Calculated properties

With LDA, we obtain for Hf2IrGa3 (space group R-3m, #166) a DOS near EF (about ±0.2 eV) of 0.542 states/eV per atom.